A Sc substitutional on Ga complexed with an interstitial F atom in wurtzite GaN (space group P6$_{3}$mc, hexagonal) (charge 0, spin 1/2, about Cs symmetry, nucleus: Ga with 4 N at 1.95 Å, 1.95 Å from the atom with the most spin, mean of 2 alike) was studied in r²SCAN on HSE06 geometries (remark: this charge is never the stable one), where its ⁶⁹Ga quadrupole coupling constant equals 16.8 MHz and its N↑ − N↓ in the atom's Voronoi cell equals -0.008 electrons.